Simulation summary

When the formation of CH3Si(CH3)2GeH3 from SiH(CH3)3 and GeH2 via gas-phase insertion is calculated with transition-state theory with Eckart tunneling on r2SCAN-D4//ωB97X-D3(BJ) (remark: the same calculation in ωB97M-V missed its lab check on rates; a lower saddle may exist; overstated, as the saddle lies below the reactants; may be far slower at low pressure), the log10 of the rate constant in cm³ molecule⁻¹ s⁻¹ (100 °C, high-pressure limit) is -9.4, the log10 of the rate constant in cm³ molecule⁻¹ s⁻¹ (200 °C, high-pressure limit) is -9.4, the log10 of the rate constant in cm³ molecule⁻¹ s⁻¹ (300 °C, high-pressure limit) is -9.4 and the log10 of the rate constant in cm³ molecule⁻¹ s⁻¹ (400 °C, high-pressure limit) is -9.5. When the band of the bend of CH bonded to two C and Ru (mixed with the C-C stretch of CH bonded to two C and Ru; wag of CH2 bonded to two C; the highest in wavenumber of 7 such; 2 modes per cell) at the reacting site after the step Ru(chd)(CO)3 → Ru(chd)(CO)2* + CO (chd = 1,3-cyclohexadiene) on surface-hydroxylated α-Al2O3(0001) with bridge-bonded OH at an areal density of 15.3 nm⁻² (1.4 nm² supercell) is calculated with r2SCAN+rVV10 (remark: the product may have lower forms), the share of the named motion in the band is 48 %. We ran hybrid DFT (HSE06) on the complex formed by the N vacancy and Ga at the Al position (V_N–Ga_Al) in aluminium nitride (AlN) (M_tot = 0 μ_B at q = -1, M_tot = 1 μ_B at q = -2, metastable state at q = -1) and found that its transition level above valence band (-1/-2) is 5.17 eV and its transition level below conduction band (-1/-2) is 0.42 eV. When the reaction CHCHCO* → CHCHC* + O* on Ir(100) is calculated with optB88-vdW//rev-vdW-DF2 (remark: not checked against measurements), the reaction energy (each species adsorbed separately) is 0.09 eV. When aluminum monophosphide (AlP) in F-43m, No. 216 (sheared along [-1-12] on (111), cell otherwise free to relax) is calculated with DFT (r2SCAN), the strain energy (at 21% shear strain) is 140.3 meV/atom and the strain energy (at 24.5% shear strain) is 194.2 meV/atom. When polar Pca2₁ Hf0.5Zr0.5O2 containing Be on 3.12% of cation sites together with compensating O-site vacancies on 1.56% of O sites ((001) thin film, in-plane biaxial strain 0%, one Zr16Hf15BeO63 quasirandom supercell, homogeneous ferroelectric switching along the Pbcm path in which O²⁻ penetrates the cation planes) is calculated with r2SCAN+rVV10 (remark: not checked against measurements), the switching barrier is 145.8 meV per formula unit, the energy of the reversed state relative to the start, with the dopants left in place is 1.0 meV per formula unit and the spontaneous polarization (half the charge switched along c) is 71.3 μC/cm². When the reaction Ga* + 3 F* + Si(CH3)3(OCH3)(g) → Ga vacancy + GaF2(OCH3)(g) + SiF(CH3)3(g) at a top Ga atom (originally bonded to 6 F) on six-coordinated surface site of GaF3(01-12) (surface unit cell of 2.01 nm²) is calculated with HSE06-D3(BJ)//r2SCAN+rVV10 (remark: r2SCAN+rVV10 missed its lab check on which materials etch), the overall reaction energy per atom removed is 3.80 eV. When a Zn atom (bonded to 4 O and 1 H; to 4 O without the defect; 1.86 Å from the defect) at an O vacancy with one H 3.6 Å away (charge -1; as H on metal; the missing O was bonded to 4 Zn; the metals nearest to the vacant site are Zn at 1.6 Å, In at 1.6 Å, Zn at 1.9 Å, Zn at 3.3 Å and Zn at 3.5 Å) in amorphous In-Ga-Zn oxide (In:Ga:Zn = 1:3:6) is calculated with DFT (r2SCAN) (remark: such values missed their lab check; a learned potential made the glass; metals trap two of the electrons, and in HSE06 such forms are almost never as stable as charge +1), the quadrupole coupling C_Q of ⁶⁷Zn is -17.1 MHz and the field-gradient asymmetry η is 0.46. We ran r2SCAN+rVV10 on the reaction Si-F + H2S → Si-SH + HF of one molecule with one Si-F bond in fluorosilicate glass (SiOF) with 7% F (modelled as Si36F8O68) (mean over 3 typical bonds) (remark: this method missed its lab check on reaction energies; the glass is a bond-switching model) and found that its reaction energy (from the free gas and the empty glass, with the by-product removed to the gas, negative if favourable) is 1.03 eV. When the complex formed by Sr at the Zr position and C at the O position (Sr_Zr–C_O) in m-zirconium(IV) oxide (charge -1, spin 1/2, on the O site with 3 Zr at a mean 2.09 Å, about C1 symmetry, nucleus: O with 3 Zr at 2.04 to 2.16 Å, 2.73 Å from the atom with the most spin) is calculated with DD-PBE0 on HSE06 geometries, the isotropic ¹⁷O hyperfine coupling a is -8.54 MHz, the axial ¹⁷O hyperfine coupling b (A∥ = a + 2b) is -3.99 MHz and the net spin on the atom (in its Voronoi cell) is 0.032 electrons. When the reaction Rh(C2H4)* → Rh* + C2H4* on Rh(100) is calculated with RPBE//rev-vdW-DF2 (remark: an earlier saddle may be higher), the activation barrier from the adsorbed reactant is 0.65 eV. We ran r2SCAN (VASP) on substitutional Pb solute on the Ag site at a coherent (111) twin boundary in metallic silver (Ag) in Fm-3m, No. 225 (remark: not checked against measurements) and found that its segregation energy (on the site nearest the fault plane, negative if bound) is -0.023 eV. When an In atom (bonded to 6 O; 3.86 Å from the defect) at an O vacancy with one H 2.4 Å away (charge -1; as H on metal; the missing O was bonded to 2 In, 1 Ga and 1 Zn; the metals nearest to the vacant site are In at 1.5 Å, In at 1.8 Å, Zn at 2.6 Å, Ga at 2.9 Å and Zn at 3.7 Å) in amorphous In-Ga-Zn-O (In:Ga:Zn = 5:1:3) is calculated with DFT (r2SCAN) (remark: not checked against measurements; a learned potential made the glass; it may ionize in a larger cell; metals trap two of the electrons, and in HSE06 such forms are almost never as stable as charge +1; without the cell's charged background, about 0.2 eV higher per unit of positive charge; with the core hole its sign may differ), the initial-state In 1s binding-energy shift (relative to its element's mean in the defect-free film) is -0.34 eV and the initial-state In 1s binding-energy shift (relative to the same atom without the defect) is -0.25 eV. We ran PBE0-D3(BJ)/SMD//B3LYP-D4 on the reaction of Si(OH)3-OH with NH3 in water that breaks the Si-O bond (explicit solvation by 3 further H2O, 1 mol dm⁻³ etchant, by an associative mechanism) (remark: this method missed its lab check) and found that its Gibbs energy of the product complex relative to the separated reactants (25 °C) is 71.5 kJ/mol. We ran LAK on r2SCAN geometries on an In atom (with a share of the trapped electrons; neighbours O at 2.06, 2.14 and 2.16 Å; nearest metal Zn at 2.99 Å; 1.23 Å from the defect) at an O vacancy (charge 0; the missing O was bonded to 3 In and 1 Zn; nearest metals In at 1.2 Å, In at 2.2 Å, In at 2.4 Å, Zn at 2.6 Å and In at 3.6 Å) in amorphous indium zinc oxide with an atomic In:Zn ratio of 2:1 (remark: such values missed their lab check, which had only other elements; a learned potential made the glass; it may ionize in a larger cell) and found that its quadrupole coupling C_Q of ¹¹⁵In is -251 MHz and its field-gradient asymmetry η is 0.70. When the reaction HCl(g) → Cl(surface) + 1/2 H2(g) on Si(111)(2×2) + 7.8 Cl/nm², adsorbed on the bare adatom–rest-atom surface (surface unit cell of 1.53 nm²) is calculated with rev-vdW-DF2//r2SCAN+rVV10 (remark: r2SCAN+rVV10 missed its lab check on metals; a rebuilt layer, which a real surface needn't reach), the mean reaction energy (from zero up to this coverage) is -1.64 eV.